DFT results

At the r2SCAN+rVV10 level, the tetragonal Nb3Si2(100)/rocksaline MgMoN2(0001) interface (remark: this method failed a lab check: work of separation) shows a separation work of 3.15 J m⁻².